| crystal | case | method | remark | s-projected atomic spin population (PAW sphere) [electrons] | p-projected spin density integrated over the atomic PAW sphere [electrons] |
|---|---|---|---|---|---|
| amorphous InGaZnO4 of low density (4.75 g/cm³) | O atom (neighbours Ga at 1.91 Å (which has 3 O), Zn at 2.12 Å (4 O), In at 2.21 Å (4 O), In at 2.27 Å (5 O); 2.45 Å from the defect) at an O vacancy (charge +1; the missing O was bonded to 2 In and 1 Ga; nearest metals Ga at 1.7 Å, In at 2.0 Å, In at 2.3 Å, Ga at 3.3 Å and Zn at 3.8 Å) | HSE06 on r2SCAN geometries | a learned potential made the glass; this form is never the stable one in HSE06 | 0.010 | 0.059 |